Calculated properties

Ta6Mo [C2/m], +1% uniaxial strain along [010]
functional: GGA-PBEsol
V/N: 17.3 Å³ per atom

InGa2N3 [R3], -2.4% biaxial strain in the (0001) plane
functional: GGA-PBE
calculated energy band gap: 0.71 eV

2H-Ag
functional: BLYP
C13: 54.63 GPa
C33: 126.9 GPa
C44: 19.66 GPa
Poisson's ratio (Hill): 0.377
longitudinal acoustic velocity (polycrystalline average): 3.374 km/s
v_t (polycrystal): 1.498 km/s
experimental value: Ag (Fm-3m): Poisson's ratio = 0.367 (293 K, isotropic aggregate), longitudinal speed of sound = 3.6 km/s (approximate), transverse speed of sound = 1.61 km/s (isotropic)

Cu
functional: MEAM (force field)
modulus of rigidity (Hill average): 51.51 GPa
Young's modulus (Voigt–Reuss–Hill average): 137.9 GPa
C11: 176.4 GPa
C12: 125.2 GPa
C44: 82.06 GPa
experimental value: shear modulus = 48 GPa (polycrystal, 293 K), Young's modulus = 123 GPa (approximate), C11 = 176.2 GPa (0 K, adiabatic), C12 = 122.1 GPa (fcc), C44 = 75 GPa (cubic, single crystal, 298 K)

Sr3Nb2S7 [#12], under 1.5 GPa pressure
functional: GGA-PBEsol
DOS within ~0.4 eV of E_F: 0.268 states/eV per atom

ordered In0.5Ga0.5S0.5Te0.5 [#69]
functional: GGA-PBEsol
remark: doubtful: the k-mesh, or the interpolation on it, may be too coarse
V/N: 25.3 Å³ per atom

Pb2BiNbO6 [#123]
functional: GGA-PBE
V/N: 15.7 Å³ per atom

Zr3N4 [#220]
functional: PET-OMat-S (machine-learned potential)
enthalpy of formation: -1.47 eV/atom

Mg2CrMoO8 [#38]
functional: GGA-PBEsol
lattice parameter along the a axis: 6.349 angstrom
b lattice parameter: 5.623 angstrom
cell parameter along the c axis: 8.458 angstrom
density: 3.570 g/cm3
mean nearest-neighbour distance: 1.757 angstrom

ZrN [#194], +0.5% [0001] uniaxial strain
functional: SevenNet-0 (machine-learned potential)
softest optical mode frequency at q = 0 (negative if unstable): 84.79 cm⁻¹

NaLiS2 [P3m1]
functional: GGA-PBE
electron effective mass: 0.51 m_0

FeCo2Pt [#10], +3.38% [010]/[100] shear strain
functional: revTPSS
calculated energy band gap: 0.00 eV

ordered Sc0.5Al0.5N [#141]
functional: SCAN
remark: doubtful: it includes the strain energy of another functional's geometry
enthalpy of formation: -1.70 eV/atom

K4Mn2Pt7 [#12]
functional: GGA-PBE
V/N: 21.9 Å³ per atom

HfMo2N3 [Cm]
functional: PET-MAD-S 1.6 (machine-learned potential)
B_0: 269 GPa

Gd2Fe14Al3 [#166]
functional: PBE+U
V/N: 13.9 Å³ per atom